Simulation summary

formula  space group  case  functional  remark  result
MnScGe  #139  -  PET-OMat-S (machine-learned potential)  -  B_0 94 GPa
zinc-blende BP  #216  substitutional copper on the boron site, with 6.25% copper  HSE06  doubtful  total magnetic moment per cell 0.250 μB; maximum spin magnetic moment on a single atom 0.035 μB
Fe11Si5  #221  substitutional osmium on the iron site (next to 3 Fe and 5 Si), 1/22 substitution  PET-OMat-S (machine-learned potential)  -  substitution energy 0.61 eV
Mg2ZnN2  I4/mmm  -  LDA  -  calculated direct gap E_g,dir 0.382 eV
Zn8Ni4Y  #12  substitutional palladium on the nickel site, 1/8 substitution  r2SCAN  -  substitution energy -0.45 eV
Ga5HfMg2  #2  neutral gallium self-interstitial, cell size N_atoms = 32  OFR2  doubtful  electronic density of states near the Fermi level (within about 0.4 eV) 0.346 states/eV per atom
SnZnPdIr  #119  -  PBEsol  -  elastic constant C13 173.1 GPa; elastic constant C33 231.2 GPa; elastic constant C44 65.91 GPa; Poisson's ratio (Hill) 0.381; longitudinal wave velocity of the polycrystalline aggregate 4.370 km/s; speed of sound (shear waves, polycrystal) 1.914 km/s
VZrHfTe4Se2  #1  -  r²SCAN+D3(BJ)  -  Se–neighbour distance averaged over the 3 closest atoms 2.629 angstrom
Ta2Mo  P4/nmm  (001) surface, 9.8 Å film  r2SCAN  -  electron work function 4.20 eV
Mn5CuS8  #119  substitutional aluminum on the manganese site (4-fold site), 1/10 substitution  optB88-vdW  doubtful: it includes the strain energy of another functional's geometry  substitution energy -1.09 eV
Cu2Pt9Ta  #123  neutral platinum-site vacancy (site 1 of 4), pure-element reservoirs, 24-atom supercell  PBEsol  -  E_form 1.83 eV
Zn3PdSr4  #25  substitutional gallium on the zinc site (site 3 of 3), 1/12 substitution  HSE12s  -  electronic density of states near the Fermi level (within about 0.4 eV) 0.601 states/eV per atom